Formula; Symmetry; System; Theory; Remark; Result
amorphous oxide with a metal composition of In:Ga:Zn = 1:4:1; -; Ga atom (bonded to 4 O at 1.81 to 1.87 Å) (the higher in coupling of 2 such), defect-free, quenched sample 5; LAK on r²SCAN geometries; "such values missed their lab check; a learned potential made the glass"; ⁷¹Ga QCC (C_Q) 11.3 MHz
Ga-Zn-O in the amorphous phase (Ga:Zn at. ratio 1:2); -; O atom (bonded to 4 Zn at 1.92 to 2.04 Å), defect-free, quenched sample 7; LAK on r²SCAN geometries; "such values missed their lab check; a learned potential made the glass"; nuclear quadrupole coupling constant C_Q of ¹⁷O 3.10 MHz
zinc-blende GaSb; F-43m; vacancy of Sb, net spin 0 μB at charge +1 and 1 μB at charge 0; DD-r²SCAN + one-dimensional multiphonon theory with HSE06 coupling; "one charge is never the lowest (negative U); the carrier changes its orbital on the way; one vibration describes it poorly; from an extrapolated curve; other routes probably dominate; such values missed their lab check badly, and real capture can be far faster"; electron capture cross section by direct multiphonon emission at 300 K for the defect in charge state +1 4.9e-15 cm²
low-density a-InGaZnO₄ (ρ = 4.75 g/cm³); -; "O atom (neighbours Zn at 1.82 Å (which has 3 O), In at 2.10 Å (5 O), In at 2.23 Å (5 O); 3.91 Å from the defect) at an O vacancy (charge 0; the missing O was bonded to 3 In and 1 Ga; nearest metals In at 2.0 Å, Ga at 2.0 Å, In at 2.2 Å, In at 2.5 Å and Zn at 3.5 Å), 1 eV broadening, energy scale calibrated to ZnO's measured peak"; r²SCAN with a full core hole; "such values missed their lab check; a learned potential made the glass"; O K-edge XAS peak position (5th of 5 peaks) 547.0 eV
amorphous oxide with a metal composition of In:Ga:Zn = 1:2:1; -; "O atom (bonded to 2 In and 1 Ga; 2.96 Å from the defect) at interstitial H (charge -1; as H on metal; nearest metals In at 1.7 Å, Ga at 1.8 Å, Ga at 2.5 Å, Zn at 3.1 Å and Ga at 3.4 Å)"; LAK on r²SCAN geometries; "such values missed their lab check; a learned potential made the glass; usually not the lowest form at this charge; includes a lasting rearrangement of the glass"; nuclear quadrupole coupling constant C_Q of ¹⁷O 4.37 MHz
O diffusion along the Σ13 (510)[001] symmetric tilt grain boundary in fcc Cu; -; -; PBEsol; the same calculation in r2SCAN missed its lab check; "relative energy of substitutional O, referenced to the most stable O state there 0.25 eV; interstitial oxygen energy relative to the most stable oxygen state there 0.00 eV"
β-Si3N4(0001) with 6.0 NH2 and 6.0 NH per nm²; -; "band of the rock of NH2 bonded to Hf and Si (mixed with the twist of NH2 bonded to Hf and Si; one mode per cell) at the reacting site before the step N-H* + N-HfCl3* → (N)2HfCl2* + HCl (earlier: HfCl4 binds at N-H and loses Cl as HCl), 1.5 nm² cell"; rev-vdW-DF2; such values missed their lab check in r2SCAN+rVV10; band position (harmonic approximation) 831 1/cm
amorphous oxide with a metal composition of In:Ga:Zn = 3:2:1; -; In atom (bonded to 6 O at 2.15 to 2.37 Å), defect-free, quenched sample 7; LAK on r²SCAN geometries; "such values missed their lab check, which had only other elements; a learned potential made the glass"; indium-115 quadrupolar coupling C_Q -67 MHz
β-SiC; -; B atom occupying a C lattice site (B_C), net spin 1 μB at charge 0 and 0 μB at charge -1; HSE06 + one-dimensional multiphonon theory; "the carrier changes its orbital on the way; from an extrapolated curve; near or past the s-wave limit, so it only shows fast capture; such values missed their lab check badly, and real capture can be far faster"; "hole-capture cross section of the -1 charge state at 300 K, direct multiphonon process 1.1e-13 cm²; hole-capture cross section of the -1 charge state at 150 K, direct multiphonon process 2.1e-13 cm²; hole-capture cross section of the -1 charge state at 450 K, direct multiphonon process 8.4e-14 cm²; nonradiative hole capture coefficient at 300 K, direct multiphonon emission, for a centre initially in charge state -1 9.9e-07 cm³/s; E_a of the hole-capture cross-section σ_p(T) around 300 K (initial charge state q = -1) -0.02 eV"
first intermediate in the aqueous cleavage of the Si-F bond of Si(OH)3-F by water; -; "6 further explicit waters, in pure water, associative path; at this point: adduct"; ωB97M-V/SMD//B3LYP-D4; -; "Wiberg index of the scissile Si–F bond to the leaving group 0.51; IAO partial charge of the central Si 1.93 e; leaving-fluorine IAO charge -0.65 e"
SiO₂(101) (α-cristobalite, 4.9 single silanols/nm²); -; "band of the Si-O stretch of OH bonded to Si (mixed with the bend of OH bonded to Si; motion of the slab's own bonds; 8 modes per cell) at the reacting site before the step O-H* + SiPh(OMe)3 → O-SiPh(OMe)2* + MeOH, 1.6 nm² cell"; r²SCAN+rVV10; such values missed their lab check in r2SCAN+rVV10; "minimum harmonic wavenumber among the band's modes 890 1/cm; maximum harmonic wavenumber among the band's modes 957 1/cm; harmonic vibrational wavenumber for light polarised along the surface normal 926 1/cm; IR frequency in the harmonic approximation, with the E-field along the surface 914 1/cm"
a free-standing (01-11) film of 6 cation layers cut from hexagonal (P-3m1) La2O3; -; indexed on a 3.9 × 3.9 × 6.1 Å cell, 2×1 cell, with 1 × (3 O replaced by 2 N) on each face per 55 Å² cell; r²SCAN+rVV10; "the same calculation in HSE06 missed its lab check; the k-mesh can miss a band edge"; ionization energy from the bulk VBM averaged over both surfaces 4.47 eV
cassiterite (SnO₂); -; Ag atom occupying a Sn lattice site (Ag_Sn), charge -1, spin 1, about D2h symmetry, nucleus: O with 3 Sn at 2.04 to 2.08 Å, 4.69 Å from the atom with the most spin, mean of 2 alike; HSE06; -; "isotropic hyperfine interaction with the oxygen-17 nucleus -5.48 MHz; anisotropic ¹⁷O hyperfine coupling constant b (A∥ = a + 2b) -1.40 MHz; oxygen-17 quadrupole coupling constant (QCC) 6.50 MHz; asymmetry parameter η 0.17; integrated spin magnetization in the atom's Voronoi volume 0.015 electrons; s-orbital spin population in the atom's PAW sphere 0.001 electrons"
non-crystalline SiO₂ with 1 mol of OH per 6 mol of Si (simulation cell Si₃₆O₇₅H₆); -; reaction Si-OH + CH3OH → Si-OCH3 + H2O of one molecule with one Si-OH bond, at one 1.61 Å bond picked as typical, with the attacked Si bonded to 4 O, and the leaving O to 1 H and 1 Si at an angle of 122° to the bond; r²SCAN+rVV10; "barely checked against measurements; the glass is a bond-switching model; probably about 0.2 eV too low, to judge by coupled cluster on molecules; the highest of 2 saddles"; "transition-state energy relative to the gas-phase molecule and pristine glass 1.02 eV; barrier to reaction from the molecule's energetically most favourable state beside the bond 1.21 eV"
SiO2 on the polar faces of GaN; -; "Ga atom (bonded to 2 O at 1.81 to 1.85 Å, 1 N at 2.20 Å and 1 Si at 2.48 Å; 1.3 Å from the defect's centre; 1.4 Å into the amorphous SiO2 from the interface at the N face (000-1) of GaN) at an O vacancy (charge 0; 1.7 Å into the amorphous SiO2 from the interface at the N face (000-1) of GaN) in a stack"; PBEsol ΔSCF on HSE06 geometries; "atoms' shifts narrowly missed their lab check; one small model of the interface; includes this model's interface dipole"; "Ga 2p binding energy shift referenced to the average in the interior of defect-free GaN -0.21 eV; initial-state (IS) core-level shift ΔE_IS of Ga 2p, with the mean binding energy inside the defect-free GaN taken as zero -0.54 eV; contribution of final-state effects to the gallium 2p XPS peak shift from the mean position inside the GaN without the defect 0.33 eV"
zinc-blende InP; F-43m; Be on In's site next to a vacancy of P, in its lowest form at each charge; HSE06; -; "lowest eigenvalue of the elastic dipole tensor in charge state +2, with the Fermi level at the VBM (positive for lattice expansion) 0.3 eV; middle eigenvalue of the elastic dipole tensor, charge state +2, E_F at the valence band maximum (positive for lattice expansion) 0.3 eV; P_1 in the +2 charge state for E_F = E_v (elastic dipole principal values ordered P_1 ≥ P_2 ≥ P_3, positive for dilatation of the crystal) 4.5 eV"
the reaction MoO2Br2* → MoO2Br* + Br* on Mo/Si-terminated tetragonal MoSi2(110); -; -; harmonic transition-state theory on RPBE//rev-vdW-DF2; it probably has a faster way to split; "200 °C forward rate constant, log10(k/s⁻¹) 11.1; 300 °C forward rate constant, log10(k/s⁻¹) 11.4; 400 °C forward rate constant, log10(k/s⁻¹) 11.7; base-10 logarithm of the per-site reverse rate constant in s⁻¹ at 300 °C and unit coverages 9.8; reactive sticking coefficient at 300 °C (log10) 0.0"
the intermediate in the aqueous cleavage of the Si-H bond of Si(SiH3)3-H (a cluster model of silicon) by F⁻; -; "4 further explicit waters, etchant at 1 mol/L, associative path; at this point: adduct"; B3LYP-D4/C-PCM; -; "Si(central)–H(leaving) bond length 1.489 Å; Si-F bond length (entering group) 2.015 Å; entering group–reaction centre–leaving group bond angle 84 degrees"
antipolar orthorhombic (Pbca) HfO₂ co-doped with 3.12 cat.% Si and 3.12 cat.% Sn; -; stress-free, one quasi-random Hf30SiSnO64 cell; r2SCAN; not checked against measurements; "pseudocubic short-axis length 4.996 Å; median of the three pseudocubic lattice parameters 5.061 Å; largest pseudocubic lattice parameter 5.210 Å"
reaction Zr(N(CH3)2)4(g) + 3/2 [AlI3]2(g) + 5/2 H2(g) → ZrAl3(s) + 4 CH3NCH2(g) + 9 HI(g); -; -; RPBE//rev-vdW-DF2; this method missed its lab check, putting depositions too far uphill; "electronic energy change of the reaction, ΔE 12.72 eV; Gibbs free energy change at 200 °C for gaseous reactants and products each at 1 bar 6.33 eV; Gibbs free energy change at 300 °C for gaseous reactants and products each at 1 bar 5.20 eV; Gibbs free energy change at 400 °C for gaseous reactants and products each at 1 bar 4.08 eV"
gaseous GaH3(PMe3); -; name: trihydrido(trimethylphosphine)gallium; binary-encounter-Bethe (BEB) theory on G0W0 levels//ωB97X-D3(BJ); not checked against measurements; "total EI cross section (10 eV) 0.0997 Å²; total EI cross section (12 eV) 1.11 Å²; total EI cross section (15 eV) 2.88 Å²; total EI cross section (20 eV) 6.99 Å²; total EI cross section (30 eV) 12.7 Å²; total EI cross section (50 eV) 17.0 Å²"
Ge(111), with one H on each top Ge atom; -; etch step (*Ge)GeF3 + H2O(g) → *GeH + GeF3(OH)(g) (H2O breaking the last Ge-Ge back bond), 1.25 nm² cell; r²SCAN+rVV10; its k-points omit Γ, so the gap may be too wide; lowest unoccupied eigenvalue of the reacted slab, referenced to the vacuum level, with no gas-phase products present -3.20 eV
In on Hf's site near the interface of amorphous HfO2 on amorphous InGa3Zn2O8; -; 5.7 Å into the amorphous HfO2 from interface 1, at a site bonded to 7 O; HSE06; "one site in one model; involves a charge at which the stack's own anions bond to each other; this method missed its lab check"; effective correlation energy U for defect charge q = 0 -0.91 eV
clean (110) surface of molybdenum; -; "band of the rock of CH3 bonded to C (mixed with the skeletal bend at CH bonded to two C and N; skeletal bend at N bonded to two C and two Mo; the 6th highest in wavenumber of 8 such; one mode per cell) at the reacting site after the step SiH3(NiPr2) → SiH3* + NiPr2*, 1.1 nm² cell"; PBEsol; "such values missed their lab check in r2SCAN+rVV10; the product may have lower forms"; band position (harmonic approximation) 431 1/cm
Ta₂O₅ in non-crystalline form; -; reaction Ta-O + HCl → Ta-Cl + H-O of one molecule with one Ta-O bond, at one 1.87 Å bond picked as typical, with the attacked Ta bonded to 6 O, and the leaving O to 2 Ta at an angle of 135° to the bond; PBE0-D3(BJ) on r²SCAN+rVV10 geometries; a learned potential made the glass; theoretical zone-centre energy gap of the cell prior to the molecule's arrival 5.48 eV
hydroxylated anatase TiO₂ (001) facet with 4.7 singly coordinated OH groups per nm²; -; Hf atom (bonded to 4 Cl, and to 2 O of the surface) of intact adsorbed HfCl4, coverage 0.78 per nm²; r²SCAN+rVV10; the real surface's full reconstruction is left out; "length of the shortest hafnium–chlorine bond 2.34 Å; largest bond length d(Hf–Cl) 2.52 Å; minimum Hf–O bond distance to the substrate 2.08 Å; maximum bond length r_max(Hf–O_surf) 2.10 Å; Δz above the uppermost heavy atom of the adsorbate-free surface 0.9 Å"
In–P bond cleavage in InCl₂(H₂O)-PH₂ (a cluster model of InP) by HF in aqueous solution; -; 3 further explicit waters, etchant at 1 mol/L, a path on which the metal first binds the new group; PBE0-D3(BJ)/SMD//B3LYP-D4; "this method missed its lab check; the change with temperature is unreliable; the metal has fewer neighbors than in many solids, so may react far more easily than its film; the metal may hold too few waters; ωB97M-V's barriers on metals are below measured ones"; log10 of the pseudo-first-order Eyring rate constant per bond in s⁻¹ at 80 °C and 1 mol/L etchant 2.0
RuTi; Pm3̄m; Rh atom occupying a Ru lattice site (Rh_Ru), rich limits set by the pure elements or spontaneous vacancies, ignoring other compounds; PBEsol on r²SCAN geometries; not checked against measurements; "solution energy of Rh under Ru-rich conditions, relative to bulk Rh -0.09 eV; solution energy of Rh under Ti-rich conditions, relative to bulk Rh -1.60 eV"
amorphous In-Ga-Zn oxide (In:Ga:Zn = 2:1:2); -; "O atom (neighbours Ga at 1.89 Å (which has 5 O), Zn at 2.07 Å (3 O), Zn at 2.07 Å (4 O), Zn at 2.12 Å (5 O), Zn at 2.32 Å (4 O); 3.16 Å from the defect) at an O vacancy (charge 0; the missing O was bonded to 1 Ga and 3 Zn; nearest metals Zn at 1.2 Å, Ga at 1.9 Å, Zn at 2.3 Å, Zn at 2.6 Å and Zn at 3.6 Å), 1 eV broadening, energy scale calibrated to ZnO's measured peak"; r²SCAN with half a core hole; "not checked against measurements; a learned potential made the glass"; "O K-edge XAS peak cross-section (1st of 2 peaks) 1.36 Mb; oxygen K-edge photoabsorption cross section at peak 2 of 2 0.96 Mb"
interstitially incorporated Mo in amorphous Na₂Si₂O₅; -; mean over cells' lowest sites; r2SCAN; "not checked against measurements; a learned potential made the glass"; "transition level ε(+2/+3) measured from the VBM 1.65 eV; transition level ε(+1/+2) measured from the VBM 2.80 eV; transition level ε(0/+1) measured from the VBM 2.96 eV"
O vacancy with 2 La in place of 2 Hf beside it near the interface of amorphous HfO2 on monolayer WS2; -; 1.1 Å into the amorphous HfO2 from interface 1; TASK; "one site in one model; a metastable level in HSE06; a nearby site is lower; a lower state of another sort isn't counted; involves a charge at which the stack's own anions bond to each other; the same calculation in HSE06 missed its lab check"; ε(+2/+1) − E_VBM (monolayer WS₂) 0.34 eV
O vacancy plus Cl close to the interface between orthorhombic-phase Hf₀.₅Zr₀.₅O₂(100) and amorphous Al₂O₃; -; 0.0 Å into the amorphous Al2O3 from interface 1; HSE06; "one site in one model; shallow levels aren't counted"; "q_stable at E_F = E_VBM of orthorhombic Hf₀.₅Zr₀.₅O₂ 3 e; stable charge state with the Fermi level at the CBM of orthorhombic Hf₀.₅Zr₀.₅O₂ -2 e"